[PBE0] alpha-quartz SiO2 (P3221, No. 154), hafnium–boron defect pair (Hf_Si–B_Si): (−1/0) level relative to the valence band maximum = 2.45 eV